DFT results

At the r2SCAN level, Mg2HgZn3Te6 (P3m1) shows a theoretical min. direct gap of 0.971 eV. According to PBEsol, ordered Si1.5Ge1.5N4 (R-3m) has a V/N of 9.1 Å³ per atom. According to PBEsol+SOC, MnCo5Pd2 (I4/mmm) has a density of states within about 0.2 eV of the Fermi energy of 1.065 states/eV per atom, a max. atomic spin moment m_s of 3.263 Bohr magnetons and a magnitude of the largest atomic orbital magnetic moment of 0.096 Bohr magnetons. According to PBEsol, Nb8Tl (Fmmm) has a lowest zone-centre optic mode frequency (negative when imaginary) of 70.38 cm⁻¹.